Calculated properties

r²SCAN+rVV10 gives one He atom in HfO2 glass (deepest energy well in a single cell, centered 2.57 Å from the closest atom of the undisturbed matrix, with a closest contact of 2.60 Å between He and O) (remark: not checked against measurements; a learned potential made the glass) an energy of solution from the gas phase (negative if energetically favourable) of 0.07 eV and a ZPE correction to the solution energy of 0.04 eV.
transition-state theory on r²SCAN+rVV10 (no better than guessing on published processes) gives the initial uptake of (1,3-cyclohexadiene)(p-cymene)ruthenium after the inhibitor aniline (100 Pa; a full layer wherever it stays) on bare Ru(0001) versus methylated amorphous SiO2 (a model of SiOCH), with 2.8 Si-CH3 and 1.4 OH per nm² (precursor at 10 Pa) (remark: this method missed its lab check on sticking probabilities; first steps on ideal surfaces, not a film's selectivity; one patch of a glass that a learned potential made; the limits are for a further step that takes 1 s or no time; the slab may have a lower form; this approach missed its lab check on selectivity; uptake on Ru(0001) may be too high; uptake on SiOCH is rough) a minimum log10 ratio of the uptake rate on Ru(0001) to that on SiOCH at 150 °C of 7.1, a minimum log10 ratio of the uptake rate on Ru(0001) to that on SiOCH at 250 °C of 5.8, a minimum log10 ratio of the uptake rate on Ru(0001) to that on SiOCH at 350 °C of 5.0, a log10(uptake rate on Ru(0001) / uptake rate on SiOCH) at 150 °C, upper limit of 12.4, a log10(uptake rate on Ru(0001) / uptake rate on SiOCH) at 250 °C, upper limit of 12.6 and a log10(uptake rate on Ru(0001) / uptake rate on SiOCH) at 350 °C, upper limit of 12.8.
PBE0-D3(BJ)/SMD//B3LYP-D4 gives water-induced Ge–H bond rupture in Ge(SiH3)2(OH)–H, a cluster model for SiGe, in aqueous solution (neat H₂O, direct path not via an adduct, 3 added explicit H₂O) (remark: this method missed its lab check; the change with temperature is unreliable; ωB97M-V's barriers for Ge and SiGe are far above those from measured etch rates) a log10 of the per-bond transition state theory rate in s⁻¹ at 80 °C in pure H2O of -10.9 and a log10 of the per-bond transition state theory rate in s⁻¹ at 160 °C in pure H2O of -8.1.
r²SCAN+rVV10 predicts that Ca and Si co-doped wurtzite AlN (12.5% and 12.5% of cation sites, respectively) (zero external stress, random alloy modelled by one Al36Ca6Si6N48 SQS) has a mean Z* of Al normal to the c axis of 2.58 e, an average Born effective charge of Al, ∥ c of 2.70 e, a mean Z* of Si normal to the c axis of 3.10 e, an average Born effective charge of Si, ∥ c of 3.16 e, a mean Z* of Ca normal to the c axis of 2.15 e and an average Born effective charge of Ca, ∥ c of 2.15 e.
LAK on r²SCAN geometries predicts that an O atom (bonded to 1 In, 1 Ga and 1 Zn; 3.66 Å from the defect) at an O vacancy (charge 0; the missing O was bonded to 1 In, 1 Ga and 2 Zn; nearest metals Ga at 1.6 Å, In at 1.7 Å, Zn at 2.4 Å, Zn at 2.5 Å and Zn at 3.5 Å) in amorphous InGaZnO_x (In/Ga/Zn molar ratio 4/1/1) (remark: such values missed their lab check; a learned potential made the glass) has a nuclear quadrupole coupling constant C_Q of ¹⁷O of 5.10 MHz.
ωB97M-V//ωB97X-D3(BJ) gives gaseous BF3(py) (name: trifluoro(pyridine)boron) (remark: not checked against measurements) a vertical ionization energy of 10.86 eV, an IE_ad (cation made up of loosely associated fragments) of 9.99 eV, a VEA of 0.49 eV, an adiabatic electron affinity of 0.94 eV and an anion VDE of 1.20 eV.
PBEsol on rescaled r²SCAN geometries (VASP) predicts that an interstitial hydrogen atom at a (110)-oriented antiphase boundary in GaP (gallium(III) phosphide) in F-43m (after sliding along the fault plane away from the ideal configuration, defect charge +1, its most favorable bulk site taken as zero) (remark: not checked against measurements) has a site energy at 0.0 Å from the fault center with 2 Ga neighbors of -0.587 eV.
LAK predicts that Sn3Sr in R-3m (r2SCAN-optimized geometry) has a Sharvin conductance per unit area through the (0001) plane of 0.267 ×10¹⁵ S/m², a Sharvin conductance per unit area through the (10-10) plane of 0.259 ×10¹⁵ S/m², a Sharvin conductance per unit area through the (11-20) plane of 0.264 ×10¹⁵ S/m² and a Sharvin conductance per unit area through the (10-11) plane of 0.259 ×10¹⁵ S/m².
HSE06 ΔSCF on r²SCAN geometries gives the Ge_Zr–O_i center in monoclinic zirconium oxide in P21/c (charge +2, on the O site with 3 Zr at 2.05 to 2.16 Å, atom: Ge with 5 O at 1.81 to 2.00 Å, part of the defect) (remark: such values missed their lab check) a Ge 2p core-level binding energy shift relative to substitutional Ge on the Zr site in charge state 0 of 0.80 eV.
rev-vdW-DF2 predicts that cleavage of fluorine from surface-bound SiFN(CH3)2, with SiN(CH3)2 and F both staying adsorbed, on tetragonal WSi2(112) terminated by silicon (remark: not checked against measurements) has a ΔE_r (each adsorbed species calculated separately) of -0.18 eV.
r²SCAN+rVV10 predicts that the TaN/GaN/TaN stack in short circuit ((0001)-oriented wurtzite film, Ta-terminated (111) electrodes) (8 cation planes thick, rock-salt TaN strained to fit the film, single domain, at the interface that the polarization points away from) (remark: not checked against measurements; an interface reacted) has a d(outermost film cations–first electrode plane) of 2.71 Å, a buckling of the interfacial electrode plane of 0.00 Å, a total Bader charge in the interface-side half of the electrode slab of 5.07 e/nm², an average Bader charge of the film's outermost N atoms of -1.63 e and a max. height of film N above the film's terminating cation layer of 0.62 Å.
LAK on r²SCAN geometries predicts that an O atom (bonded to 2 Ga and 1 Zn at 1.82 to 2.06 Å) in InGaZnO4 in the amorphous phase (non-defective cell, melt-quench realization 4) (remark: such values missed their lab check; a learned potential made the glass) has a nuclear quadrupole coupling constant C_Q of ¹⁷O of 4.68 MHz.
one-shot HSE06 on r²SCAN+rVV10 orbitals and geometries gives an m-Hf0.5Zr0.5O2 (-111) slab in vacuum (P21/c, 5 cation layers) (Hf planes alternating with Zr planes, H2O coverage: 2 per 44 Å² cell on each face) (remark: the same calculation in r2SCAN+rVV10 missed its lab check) a surface formation energy (mean of both faces, relative to the crystal and free H2O at 0 K) of 0.22 J m-2 and an energy of adsorption on the initially bare film, per H2O (negative when energetically favoured) of -1.181 eV.
CCSD(T)//ωB97X-D3(BJ) gives the gas-phase dissociative ionization e⁻ + MgCl(OEt) → Mg(OEt)⁺ + Cl + 2 e⁻ (remark: not checked against measurements) a thermodynamic threshold (T = 0 K) of 12.08 eV.
r2SCAN gives an O atom (bonded to 3 In at 2.08 to 2.30 Å) in In2O3 in the amorphous phase (non-defective cell, melt-quench realization 3) (remark: such values missed their lab check; a learned potential made the glass; the sign means little, as η is near 1) a nuclear quadrupole coupling constant C_Q of ¹⁷O of 5.84 MHz and an asymmetry parameter η of the electric field gradient tensor of 0.93.
transition-state theory on ωB97M-V//r²SCAN+rVV10 gives the reaction O-H* + MoO2Cl2 → O-MoO2Cl* + HCl at a full inhibitor layer of ethanethiol (bound by EtSH + OH* → C2H5S* + H2O; 4.5 per nm²), less one molecule per cell, on amorphous Al2O3 film surface with an areal OH density of 7.2/nm² (1.11 nm² supercell, gas pressure 10 Pa) (remark: not checked against measurements; one patch of a glass that a learned potential made; the slab has a lower form; with estimated vibrations) a log10 of the net rate per site in s⁻¹ at 250 °C, for this reaction in the absence of competing ones of 3.4, a log10 of the net rate per site in s⁻¹ at 400 °C, for this reaction in the absence of competing ones of 2.4 and a log10 of the net rate per site in s⁻¹ at 550 °C, for this reaction in the absence of competing ones of 1.8.
LDA predicts that wurtzite GaN doped with 16.7% Nd on the cation sites (zero stress, single Ga40Nd8N48 SQS, lowest-energy unconstrained switching path found, 48 f.u. reversed) (remark: not checked against measurements) has a ferroelectric switching barrier of 85.2 meV per formula unit.
r2SCAN gives a Zn atom (bonded to 3 O and 1 H; to 4 O without the defect; 1.69 Å from the defect) at an O vacancy holding two H (charge +2; as one H on metal and a hydroxyl; the missing O was bonded to 1 In and 3 Zn; nearest metals Zn at 1.9 Å, Zn at 2.0 Å, Zn at 2.4 Å, In at 2.6 Å and Ga at 3.1 Å) in amorphous InGaZnO_x (In/Ga/Zn molar ratio 1/1/4) (remark: such values missed their lab check; a learned potential made the glass) a zinc-67 quadrupolar coupling C_Q of 20.8 MHz and an asymmetry parameter η of the electric field gradient tensor of 0.46.
ωB97M-V/SMD//B3LYP-D4 predicts that the Si-N cleavage reaction in the SiN_x wet etch by aqueous H2SO4 (model cluster Si(NHSiH3)2(OH)-NHSiH3) (1 M pre-complexed etchant, +3 explicit H2O, associative route) (remark: this method missed its lab check) has an electronic energy of TS3 (Si-N bond cleavage) relative to the separated reactants of -62.2 kJ mol⁻¹ and an electronic energy of the product complex relative to the isolated reactants of -108.8 kJ mol⁻¹.
rev-vdW-DF2 gives MoOCl4 adsorbed on Si-terminated Mo5Si3(110) (remark: this method missed its lab check) a ΔE_ads (negative for stable adsorption) of -3.47 eV and a formation energy relative to Mo(s), HCl(g), H2O(g) and H2(g) of -4.27 eV.
RPBE//rev-vdW-DF2 predicts that Ti(CH3CH(CH3)OH)(CH3CH(CH3)O)2(NH2) adsorbed on N/Ti-terminated TiN(100) (remark: the same calculation in rev-vdW-DF2 missed its lab check) has a formation energy referenced to solid Ti and gas-phase CH4, H2O, NH3 and H2 of 5.20 eV.
RPBE molecular dynamics gives one impact of a neutral 15 eV Ar atom on clean Cu(111) (arriving at 90° to the surface plane, directed at a point 0.1 Å from the highest copper atom, line of approach 0.10 Å from top Cu and 1.36 Å from Cu 2.1 Å down from the top, target at 0 K) (remark: not checked against measurements; one trajectory, not a mean) a max. Ar depth relative to the highest host atom (positive below, negative above) of -1.34 Å and a greatest recoil energy of any of the slab's atoms of 9.93 eV.
rev-vdW-DF2//r²SCAN+rVV10 predicts that H2 adsorbed on amorphous Ta2O5 with 4.7 OH nm⁻² after the reaction O-H* + MoO2Cl2 → O-MoO2Cl* + HCl (simulation cell cross-section 1.27 nm²) (remark: not checked against measurements; one patch of a glass that a learned potential made; the precursor's own reaction is doubtful; the reference surface relaxed to a lower form; the slab has a lower form) has a non-dissociative adsorption energy (negative if bound) of -0.08 eV.
PBEsol ΔSCF on r²SCAN+rVV10 geometries gives a C atom (in C9H24NO3Si, which has no bond to the surface; bonded to 3 H and C; one of 3 alike) of reacted (3-aminopropyl)triethoxysilane (turned into C9H24NO3Si (with H from the slab, with no bond to the surface)) on Ru(0001), with a full layer of H in fcc hollows (coverage 0.63 per nm²) (remark: not checked against measurements; other products may be lower; the hole is probably overscreened in this small cell) a core-level C 1s binding-energy shift (relative to C bonded to 3 H and C in gaseous APTES, after adding the adsorbate-free surface's work function) of 0.02 eV.
ωB97M-V//ωB97X-D3(BJ) gives the gas-phase dissociative electron attachment e⁻ + TaF4(OtBu) → TaF3(OtBu) + F⁻ (remark: not checked against measurements) a thermodynamic threshold (T = 0 K) of 2.73 eV.
HSE06 predicts that the Ta_Si defect in β-trisilicon tetranitride (M_tot = 1 μ_B at q = -2, M_tot = 0 μ_B at q = -3) (remark: such values missed their lab check) has a reorganization energy in charge state -2, from the optimized geometry of charge state -3 of 1.63 eV and a reorganization energy in charge state -3, from the optimized geometry of charge state -2 of 1.34 eV.
r²SCAN+rVV10 gives the reaction BuPO3H2 → O2P(OH)Bu* + H* (by O-H scission; BuPO3H2 = butylphosphonic acid) on Cu2O(100) with 5.6×10¹⁴ cm⁻² bridging OH (copper native oxide model) (simulation cell cross-section 1.43 nm²) (remark: this method missed its lab check on barriers; a lower path may exist) a surface reaction barrier starting from the adsorbed state of 0.60 eV and a saddle-point energy relative to the isolated reactants of -1.06 eV.
B2GP-PLYP-D3(BJ)//ωB97X-D3(BJ) predicts that the electron-attachment-induced fragmentation of vapor-phase MnOF into MnF⁻ and neutral O (remark: not checked against measurements) has a thermodynamic threshold (T = 0 K) of 2.62 eV.
r²SCAN + Kubo-Greenwood on PBEsol geometries predicts that random substitution of tantalum by silicon in TaN (tantalum mononitride) in P-6m2 (12% of Ta sites, equivalent to 5.9 per 100 total lattice sites, no thermal vibrations, isotropic average) (remark: not checked against measurements; over 15% unsure, as the sampled cells differ; the cells have too few levels near the Fermi level for a sure extrapolation; unreliable and perhaps mostly an artifact, as the method gives even the perfect crystal a sizable resistivity; the host has few or slow carriers, so it may be off severalfold) has a ρ_res of 675 μΩ cm and a residual electrical resistivity normalized by defect concentration of 110 μΩ cm per % of sites.
HSE06 gives the V_Si defect in ZrSiO4 (zirconium orthosilicate) in I41/amd (charge -1, spin 1/2, about C1 symmetry, nucleus: O with 2 Zr at 1.95 to 1.96 Å, 2.52 Å from the atom with the most spin) (remark: the state is in doubt) a ¹⁷O HFC principal value A_ii (lowest in magnitude) of -10.5 MHz, an intermediate-magnitude principal value of the ¹⁷O hyperfine tensor of -10.6 MHz, a largest-magnitude principal value of the ¹⁷O hyperfine tensor of -24.7 MHz and a core-polarization contribution to the ¹⁷O isotropic hyperfine coupling constant of 3.57 MHz.
r²SCAN+rVV10 gives polar orthorhombic (Pca21) Hf0.5Zr0.5O2 with Y on 18.8% of the cation sites and compensating vacancies on 4.69% of the O sites (zero external stress, random alloy modelled by one Hf13Zr13Y6O61 SQS) (remark: not checked against measurements; the polar phase is strongly distorted; a more distorted form of the stress-free polar phase is lower) a mean high-frequency relative permittivity of 4.66.
DD-r²SCAN predicts that Pd on Si's site in zinc-blende SiGe in F-43m (an ordered alloy, net spin 1 μB at charge -1 and 0 μB at charge -2) (remark: the spin is unsure; such barriers missed their lab check, and real ones can be far lower) has a classical electron-capture energy barrier from the crossing of the configuration-coordinate curves, initial charge -1 of 0.01 eV, a Marcus electron-capture barrier, q = -1 of 0.01 eV and a Marcus barrier height for hole trapping at the defect with charge -2 of 1.65 eV.